Calculated properties

cubic ZnCoFeCr (space group F-43m), (110) surface plane, d_slab = 4.1 Å by LDA -> calculated bandgap energy 0.0 eV
InAu2Sc, film, in (110) orientation,, roughly 7 Å in thickness, outermost Au sites occupied by Li by PBEsol -> calculated bandgap energy 0.0 eV
scheelite-type YAsO4, (001) surface plane, d_slab = 5.6 Å by HSE06@PBE -> calculated bandgap energy 5.8 eV
monoclinic In2AuSb2 (space group P2/c) by PBE+D3(BJ) -> calculated bandgap energy 0.0 eV
monoclinic ordered ThSe1.5S1.5 (space group Pm) by HSEsol -> calculated bandgap energy 2.5 eV
cubic HfSiO4 (space group F-43m), (110) surface plane, d_slab = 8.7 Å by HSE06@PBE -> calculated bandgap energy 2.5 eV; vs lab value: bulk HfSiO4 (amorphous): band gap 6.0 eV
trigonal ordered CdS0.5Se0.5 (space group P3m1) by HSE06 -> calculated bandgap energy 1.8 eV
hexagonal GaBNAs (space group P-6m2) by GW (G₀W₀@PBE) -> calculated bandgap energy 0.8 eV